Calculated properties

Crystal  Symmetry  System  Method  Remark  Result
monoclinic potassium sulfide (KS3)  C2  -  mBEEF  -  mean atomic volume 32.2 Å3/atom
Hf2S3  C2/m  -  HSE06  -  calculated bandgap 0.00 eV
tetragonal Fe2NiPd intermetallic  P4/mmm  -  RPA@PBEsol  doubtful: it includes the strain energy of another functional's geometry  ΔH_f -0.10 eV atom⁻¹
trigonal Ga2In2PSb3  P3m1  with the lattice vectors of In2Ga2AsSb3  PBEsol  -  elastic constant C44 20.66 GPa; isotropic Poisson ratio (VRH) 0.274; longitudinal sound speed in the polycrystalline material 3.753 km/s; polycrystalline shear wave velocity 2.095 km/s; Debye temperature Θ_D from the average sound velocity 223.2 K
InGa6As6Sb  R3m  at 2 GPa  r2SCAN  -  mean atomic volume 23.7 Å3/atom
rhombohedral Mg2GdPt9 intermetallic  R-3m  -  MS-B86bl  -  D(E) averaged from about 0.4 eV below to about 0.4 eV above E_F 0.626 states/eV per atom; electron spin polarization in an energy window around E_F 0.80 %; largest on-site spin moment 6.837 μ_B
monoclinic iron bismuth fluoride (FeBi2F8)  C2/m  under biaxial strain of +0.5% in the (001) plane  r2SCAN0  -  calculated bandgap 4.21 eV
hexagonal potassium strontium antimonide (KSrSb)  P63/mmc  -  MACE-MPA-0 (machine-learned potential)  -  elastic constant C44 19.39 GPa; isotropic Poisson ratio (VRH) 0.244; longitudinal sound speed in the polycrystalline material 3.290 km/s; polycrystalline shear wave velocity 1.914 km/s; Debye temperature Θ_D from the average sound velocity 193.1 K